Simulation summary

HISS run on KBaSb (1 1 0) (No. 216), 17.3 Å thin film finished: theoretical smallest direct gap = 1.603 eV
SOGGA run on gadolinium bismuthide (0 0 1) (No. 225), 15.7 Å thin film (remark: doubtful: the average over energy may be far from the value at the Fermi level itself, and can even change the other way) finished: density of states within about 0.2 eV of the Fermi energy = 0.184 states/eV per atom, spin polarization near EF = 0.22 %